Calculated properties

DFT-r2SCAN gives lanthanum borogermanate (LaGeBO5) (space group #144) (600 K) a κ_lat of 2.1 W/(m·K), a monoisotopic lattice thermal conductivity of 2.2 W/(m·K), a lattice thermal conductivity κL for 100 nm grains of 1.9 W/(m·K), a lattice thermal diffusivity of 0.72 mm²/s, a volumetric heat capacity at constant volume of 2.98 MJ/(m³ K) and a heat-capacity-weighted mean anharmonic linewidth relative to frequency (%) of 4.4.

DFT-r2SCAN predicts that okayamalite (Ca2SiB2O7) (300 K) has an a-axis lattice thermal conductivity of 10 W/(m·K), a lattice thermal conductivity along the b axis of 10 W/(m·K) and a c-axis lattice thermal conductivity of 8.6 W/(m·K).

DFT-r2SCAN predicts that RuNd2NaO6 (space group #14) (300 K) has a κ_lat of 3.1 W/(m·K), a monoisotopic lattice thermal conductivity of 3.1 W/(m·K), a lattice thermal conductivity κL for 100 nm grains of 2.2 W/(m·K), a lattice thermal diffusivity of 1.2 mm²/s, a volumetric heat capacity at constant volume of 2.56 MJ/(m³ K) and a heat-capacity-weighted mean anharmonic linewidth relative to frequency (%) of 3.0.

DFT-r2SCAN gives HfLa2Se5 (space group #62) (300 K) an a-axis lattice thermal conductivity of 1.0 W/(m·K), a lattice thermal conductivity along the b axis of 1.7 W/(m·K) and a c-axis lattice thermal conductivity of 1.4 W/(m·K).

DFT-r2SCAN predicts that magnesium selenate (MgSeO4) (space group #63) (600 K) has an a-axis lattice thermal conductivity of 5.3 W/(m·K), a lattice thermal conductivity along the b axis of 3.8 W/(m·K) and a c-axis lattice thermal conductivity of 3.7 W/(m·K).

r2SCAN+rVV10 predicts that HgCdS2 (space group Pmn21) (at 300 K) has a κ_lat of 0.96 W/(m·K), a monoisotopic lattice thermal conductivity of 0.96 W/(m·K), a lattice thermal conductivity κL for 100 nm grains of 0.83 W/(m·K), a lattice thermal diffusivity of 0.63 mm²/s, a volumetric heat capacity at constant volume of 1.53 MJ/(m³ K) and a heat-capacity-weighted mean anharmonic linewidth relative to frequency (%) of 5.7.

DFT-r2SCAN predicts that BaPdTeO6 (space group P312) (at 300 K) has a κ_lat of 8.2 W/(m·K), a monoisotopic lattice thermal conductivity of 8.3 W/(m·K), a lattice thermal conductivity κL for 100 nm grains of 6.0 W/(m·K), a lattice thermal diffusivity of 4.0 mm²/s, a volumetric heat capacity at constant volume of 2.02 MJ/(m³ K) and a heat-capacity-weighted mean anharmonic linewidth relative to frequency (%) of 0.78.

DFT-r2SCAN predicts that Ta2RuPtSn2 (space group I-42d) (at 300 K) has a κ_lat of 12 W/(m·K), a monoisotopic lattice thermal conductivity of 12 W/(m·K), a lattice thermal conductivity κL for 100 nm grains of 6.3 W/(m·K), a lattice thermal diffusivity of 6.1 mm²/s, a volumetric heat capacity at constant volume of 1.98 MJ/(m³ K) and a heat-capacity-weighted mean anharmonic linewidth relative to frequency (%) of 0.47.

r2SCAN+rVV10 predicts that ScY2Na3Se6 (space group #12) (600 K) has a κ_lat of 1.7 W/(m·K), a monoisotopic lattice thermal conductivity of 1.7 W/(m·K), a lattice thermal conductivity κL for 100 nm grains of 1.5 W/(m·K), a lattice thermal diffusivity of 1.0 mm²/s, a volumetric heat capacity at constant volume of 1.68 MJ/(m³ K) and a heat-capacity-weighted mean anharmonic linewidth relative to frequency (%) of 4.5.

r2SCAN+rVV10 gives Ge4SeS3 (space group P-1) (at 300 K) a κ_lat of 4.1 W/(m·K), a monoisotopic lattice thermal conductivity of 4.2 W/(m·K), a lattice thermal conductivity κL for 100 nm grains of 2.9 W/(m·K), a lattice thermal diffusivity of 2.3 mm²/s, a volumetric heat capacity at constant volume of 1.78 MJ/(m³ K) and a heat-capacity-weighted mean anharmonic linewidth relative to frequency (%) of 1.2.

DFT-r2SCAN gives ScAl2CON (space group R-3m) (at 300 K) a κ_lat of 29 W/(m·K), a monoisotopic lattice thermal conductivity of 29 W/(m·K), a lattice thermal conductivity κL for 100 nm grains of 15 W/(m·K), a lattice thermal diffusivity of 11 mm²/s, a volumetric heat capacity at constant volume of 2.52 MJ/(m³ K) and a heat-capacity-weighted mean anharmonic linewidth relative to frequency (%) of 0.91.

r2SCAN+rVV10 gives CaAs (space group #189) (300 K) a κ_lat of 5.6 W/(m·K), a monoisotopic lattice thermal conductivity of 5.6 W/(m·K), a lattice thermal conductivity κL for 100 nm grains of 3.5 W/(m·K), a lattice thermal diffusivity of 3.7 mm²/s, a volumetric heat capacity at constant volume of 1.51 MJ/(m³ K) and a heat-capacity-weighted mean anharmonic linewidth relative to frequency (%) of 1.3.

DFT-r2SCAN gives ZnCdMg30O32 (space group #123) (600 K) a κ_lat of 11 W/(m·K), a monoisotopic lattice thermal conductivity of 11 W/(m·K), a lattice thermal conductivity κL for 100 nm grains of 6.7 W/(m·K), a lattice thermal diffusivity of 2.7 mm²/s, a volumetric heat capacity at constant volume of 4.06 MJ/(m³ K) and a heat-capacity-weighted mean anharmonic linewidth relative to frequency (%) of 2.4.

r2SCAN+U predicts that NiMgCaF6 (space group #163) (300 K) has an a-axis lattice thermal conductivity of 8.2 W/(m·K), a lattice thermal conductivity along the b axis of 8.2 W/(m·K) and a c-axis lattice thermal conductivity of 5.7 W/(m·K).

DFT-r2SCAN gives Zn2CdS3 (space group #9) (600 K) a κ_lat of 4.4 W/(m·K), a monoisotopic lattice thermal conductivity of 4.5 W/(m·K), a lattice thermal conductivity κL for 100 nm grains of 2.4 W/(m·K), a lattice thermal diffusivity of 2.3 mm²/s, a volumetric heat capacity at constant volume of 1.90 MJ/(m³ K) and a heat-capacity-weighted mean anharmonic linewidth relative to frequency (%) of 3.3.

r2SCAN+rVV10 gives zinc-blende magnesium selenide (space group #216) (300 K) a κ_lat of 25 W/(m·K), a monoisotopic lattice thermal conductivity of 28 W/(m·K), a lattice thermal conductivity κL for 100 nm grains of 12 W/(m·K), a lattice thermal diffusivity of 17 mm²/s, a volumetric heat capacity at constant volume of 1.46 MJ/(m³ K) and a heat-capacity-weighted mean anharmonic linewidth relative to frequency (%) of 0.69.

DFT-r2SCAN predicts that barium magnesium niobate (Ba3MgNb2O9) (space group #164) (600 K) has a κ_lat of 2.8 W/(m·K), a monoisotopic lattice thermal conductivity of 2.8 W/(m·K), a lattice thermal conductivity κL for 100 nm grains of 2.4 W/(m·K), a lattice thermal diffusivity of 0.99 mm²/s, a volumetric heat capacity at constant volume of 2.84 MJ/(m³ K) and a heat-capacity-weighted mean anharmonic linewidth relative to frequency (%) of 4.8.

DFT-r2SCAN predicts that Bi2Pd4Zr3Sb2 (space group #121) (300 K) has a κ_lat of 6.3 W/(m·K), a monoisotopic lattice thermal conductivity of 6.3 W/(m·K), a lattice thermal conductivity κL for 100 nm grains of 3.0 W/(m·K), a lattice thermal diffusivity of 3.7 mm²/s, a volumetric heat capacity at constant volume of 1.69 MJ/(m³ K) and a heat-capacity-weighted mean anharmonic linewidth relative to frequency (%) of 0.64.

DFT-r2SCAN gives In2RhS4 (space group Imma) (at 300 K) (remark: metallic, and in good metals electrons carry most of the heat; the lattice part leaves out scattering by electrons, so may be too high) a κ_lat of 3.6 W/(m·K), a monoisotopic lattice thermal conductivity of 3.7 W/(m·K), a lattice thermal conductivity κL for 100 nm grains of 2.2 W/(m·K), a lattice thermal diffusivity of 2.0 mm²/s, a volumetric heat capacity at constant volume of 1.78 MJ/(m³ K) and a heat-capacity-weighted mean anharmonic linewidth relative to frequency (%) of 1.8.

DFT-r2SCAN gives magnesium tungstate (MgWO4) (space group #60) (600 K) a κ_lat of 3.0 W/(m·K), a monoisotopic lattice thermal conductivity of 3.0 W/(m·K), a lattice thermal conductivity κL for 100 nm grains of 2.5 W/(m·K), a lattice thermal diffusivity of 0.88 mm²/s, a volumetric heat capacity at constant volume of 3.37 MJ/(m³ K) and a heat-capacity-weighted mean anharmonic linewidth relative to frequency (%) of 4.2.

r2SCAN+rVV10 predicts that AlInAg2Te4 (space group #82) (300 K) has a κ_lat of 1.4 W/(m·K), a monoisotopic lattice thermal conductivity of 1.4 W/(m·K), a lattice thermal conductivity κL for 100 nm grains of 0.82 W/(m·K), a lattice thermal diffusivity of 1.2 mm²/s, a volumetric heat capacity at constant volume of 1.25 MJ/(m³ K) and a heat-capacity-weighted mean anharmonic linewidth relative to frequency (%) of 3.8.

r2SCAN+rVV10 gives AlCl3 (space group C2/m) (at 300 K) a κ_lat of 7.0 W/(m·K), a monoisotopic lattice thermal conductivity of 7.1 W/(m·K), a lattice thermal conductivity κL for 100 nm grains of 4.9 W/(m·K), a lattice thermal diffusivity of 4.2 mm²/s, a volumetric heat capacity at constant volume of 1.67 MJ/(m³ K) and a heat-capacity-weighted mean anharmonic linewidth relative to frequency (%) of 1.8.

r2SCAN+U predicts that VZnMg6O8 (space group #123) (600 K) has an a-axis lattice thermal conductivity of 11 W/(m·K), a lattice thermal conductivity along the b axis of 11 W/(m·K) and a c-axis lattice thermal conductivity of 9.6 W/(m·K).

r2SCAN+rVV10 gives Ga4MnZnSe8 (space group #81) (600 K) an a-axis lattice thermal conductivity of 2.9 W/(m·K), a lattice thermal conductivity along the b axis of 2.9 W/(m·K) and a c-axis lattice thermal conductivity of 3.7 W/(m·K).